[HSE06 on r2SCAN+rVV10 geometries] Hf0.5Zr0.5O2 (Pca2₁), (001) epitaxial film, biaxial strain of -2%, alloy modelled by one Hf16Zr16O64 SQS, spatially uniform switching via a tetragonal structure: calculated band gap (at the transition state) = 6.01 eV
[PBEsol] monoclinic Hf0.5Zr0.5O2, space group P21/c, doped with neodymium (18.8% of cation sites) and containing 4.69% compensating oxygen vacancies, unstressed, disorder represented by a single Hf13Zr13Nd6O61 quasirandom cell (remark: not checked against measurements; a more distorted form of the stress-free monoclinic phase is lower; 4f levels left out): calculated band gap (counting any defect levels) = 3.71 eV
[DD-PBE0 on r2SCAN+rVV10 geometries] rutile-type TiO2 with 2 substitutional Sc on the Ti sublattice and 1 vacancy on the O sublattice per 8-formula-unit cell, lowest-energy configuration found, (110) film under 0% biaxial strain, space group Imm2 (remark: not checked against measurements; for one orientation of the dopants): calculated band gap = 3.88 eV
[LDA] monolayer MoSSe (Se-Mo-S from bottom to top) on monolayer WSe2 with AbA CbC stacking, stacking notation starts at the bottom, capitals mark anions, common in-plane lattice imposed on the layers (remark: not checked against measurements): calculated band gap = 1.37 eV
[HSE06 on r2SCAN+rVV10 geometries] Ga-doped wurtzite Al0.75Sc0.25N with Ga on 8.33% of cation sites, (0001) film, +1% biaxial strain, one Al32Sc12Ga4N48 SQS (remark: this method missed its lab check): calculated band gap (counting any defect levels) = 4.61 eV
[HSE06 on r2SCAN+rVV10 geometries] 5-layer stack of BN in Ab Bc Ca Ac Ca stacking, sites labeled bottom to top, uppercase for anions and lowercase for cations (remark: not checked against measurements): calculated band gap = 5.35 eV
[r2SCAN] ZrO2 (Pca2₁), in-plane cell vectors of the polar phase's (001) plane scaled by +3% biaxial strain, own orientation of lowest energy (remark: not checked against measurements): calculated band gap = 4.34 eV
[r2SCAN+rVV10] the 180° domain wall on (100) in polar orthorhombic (Pca21) Zr0.75Hf0.25O2, with the tetragonal pattern kept and the polar layers in register, cations ordered with one Hf in each 12-atom cell (remark: not checked against measurements): calculated band gap (of a single domain, on the supercell's k-mesh) = 4.48 eV, calculated band gap (with the walls, on the supercell's k-mesh) = 4.27 eV, valence-band offset relative to a single domain = 0.09 eV, conduction band offset relative to a single domain = -0.12 eV
[HSE06 on r2SCAN+rVV10 geometries] zinc blende ZnO with Sc on 4.17% of the cation sites and compensating vacancies on 2.08% of the cation sites, stress-free, one quasi-random Zn45Sc2O48 cell (remark: this method missed its lab check): calculated band gap (counting any defect levels) = 2.39 eV
[r2SCAN+rVV10] MoS2 multilayer consisting of 3 layers in AbA-CaC-AcA registry, sites labeled bottom to top, uppercase for anions and lowercase for cations (remark: not checked against measurements): calculated band gap = 1.20 eV
[HSE06 on r2SCAN+rVV10 geometries] In,Ta-codoped polar orthorhombic HfO2 (Pca2₁) with 3.12% In and 3.12% Ta on the cation sites, zero stress, single Hf30InTaO64 SQS, homogeneous polarization switching via the tetragonal phase: calculated band gap (at the transition state) = 5.64 eV
[r2SCAN+rVV10] antipolar orthorhombic (Pbca) HfO2 with Te on 3.12% of the cation sites, stress-free, one quasi-random Hf31TeO64 cell (remark: not checked against measurements): calculated band gap (counting any defect levels) = 3.77 eV
[r2SCAN] polar orthorhombic (Pca21) HfO2 with Co on 9.38% of the cation sites and compensating vacancies on 4.69% of the O sites, stress-free, one quasi-random Hf29Co3O61 cell (remark: not checked against measurements): calculated band gap (counting any defect levels) = 1.41 eV
[HSE06 on r2SCAN+rVV10 geometries] polar orthorhombic (Pca21) HfO2 with In on 12.5% of the cation sites and compensating vacancies on 3.12% of the O sites, stress-free, one quasi-random Hf28In4O62 cell, uniform polarization reversal with oxygen crossing the cation planes, through Pbcm: calculated band gap (at the transition state) = 4.66 eV
[HSE06] Gd-substituted polar orthorhombic HfO2 with Gd on 12.5% of cation sites and 3.12% of the O sites vacant to compensate it, unstressed, disorder represented by a single Hf28Gd4O62 quasirandom cell (remark: not checked against measurements; 4f levels left out): calculated band gap (counting any defect levels) = 5.40 eV
[G0W0@PBEsol on r2SCAN+rVV10 geometries] anatase-based superlattice with TiO2 and SnO2 layers parallel to the (001) plane, fully relaxed I-4m2 cell, repeat of 1 + 1 cation layers (remark: not checked against measurements): calculated band gap = 4.39 eV